First-principles data

Within r2SCAN on HSE06 geometries, a Hf_{Ge}-Al_{Ge} pair in hexagonal germanium dioxide (charge 0, spin 1/2, about C1 symmetry, nucleus: O with 1 Ge at 1.74 Å and 1 Al at 1.75 Å, 2.46 Å from the atom with the most spin) (remark: HSE06, which gave the structure, may spread the hole too far) is found to have a net spin on the atom (in its Voronoi cell) of 0.286 electrons.
A Sc_{Al}-B_{Al} pair in aluminum nitride (AlN) (in its lowest form at each charge) was studied in DFT-r2SCAN (remark: its two charges lie on unlike sites or axes; not checked against measurements), where its transition level above valence band (+1/0) equals 0.38 eV, its pressure coefficient of the transition level's height above the valence band (+1/0) equals -37 meV/GPa and its pressure coefficient of the transition level's depth below the conduction band (+1/0) equals 79 meV/GPa.
one adsorbed Al atom on the bare (100) surface of TaC was studied in transition-state theory on RPBE with r2SCAN+rVV10's prefactor (remark: the same calculation in r2SCAN+rVV10 missed its lab check on barriers), where its rate per path of hopping in the easiest direction (25 °C) equals 1.3e+06 s⁻¹, its rate per path of hopping in the easiest direction (100 °C) equals 2.5e+07 s⁻¹, its rate per path of hopping in the easiest direction (250 °C) equals 6.9e+08 s⁻¹ and its rate per path of hopping in the easiest direction (400 °C) equals 4.3e+09 s⁻¹.
the reaction Ru(C2H5)Cp(CO)2* → Ru(C2H5)Cp(CO)* + CO* on Ru(10-15) precovered with 8.9 NH per nm² (1.69 nm² cell) was studied in r2SCAN+rVV10//rev-vdW-DF2 (remark: the same calculation in rev-vdW-DF2 missed its lab check on clean surfaces' barriers; it binds differently on the clean surface), where its energy of the transition state less that on the clean surface, both relative to the gas equals 2.24 eV.
ZrCp(NMe2)3 adsorbed on bare θ-TaN(0001), ending in Ta (coverage 1.12 per nm², intact) was studied in rev-vdW-DF2 (remark: the same calculation in r2SCAN+rVV10 missed its lab check; partly dissociated, with a bond stretched by over 18%; the surface is metastable, as it has a lower form; at best metastable, as a reacted form is lower in r2SCAN+rVV10), where its adsorption energy (negative if bound) equals -4.71 eV.
Within G0W0@ωB97X-D3(BJ)//ωB97X-D3(BJ), gaseous Mo(NtBu)2(NMe2)2 (name: bis(tert-butylimido)bis(dimethylamido)molybdenum) (remark: not checked against measurements) is found to have a binding energy of occupied level 1 (counted from the highest, with levels of like energy grouped) of 7.2 eV, a binding energy of occupied level 2 (counted from the highest, with levels of like energy grouped) of 8.2 eV, a binding energy of occupied level 3 (counted from the highest, with levels of like energy grouped) of 8.5 eV, a binding energy of occupied level 4 (counted from the highest, with levels of like energy grouped) of 9.7 eV, a binding energy of occupied level 5 (counted from the highest, with levels of like energy grouped) of 10.0 eV and a binding energy of occupied level 6 (counted from the highest, with levels of like energy grouped) of 11.4 eV.
the surface step SiCl4* → SiCl3* + Cl* on the Ni termination of δ-Ni2Si(100) (cell axes b < a < c) covered beforehand with 3.8 SiCl per nm² (1.05 nm² cell) was studied in harmonic transition-state theory on optB88-vdW//rev-vdW-DF2 (remark: the same calculation in rev-vdW-DF2 missed its lab check on clean surfaces' barriers; the saddle is mainly another motion than the bond's breaking), where its log10 of the forward rate constant in s⁻¹ (200 °C) equals 6.6, its log10 of the forward rate constant in s⁻¹ (300 °C) equals 7.6, its log10 of the forward rate constant in s⁻¹ (400 °C) equals 8.2 and its log10 of the backward rate constant in s⁻¹ (300 °C, per site at unit coverages) equals -0.4.
the gas-phase dissociative ionization e⁻ + Hf(NMe2)2(OH)2 → Hf(NMe2)(OH)2 + NMe2⁺ (rearranged) + 2 e⁻ was studied in B2GP-PLYP-D3(BJ)//ωB97X-D3(BJ) (remark: not checked against measurements), where its thermochemical threshold energy at 0 K equals 9.77 eV.